DFT results

ZnSiN2 (space group I-42d), element: Si by r2SCAN, with a core hole -> mean Si 2p3/2 core-level binding energy from core-hole calculations 99.33 eV, span of 2p3/2 XPS binding energies over all silicon sites 0.00 eV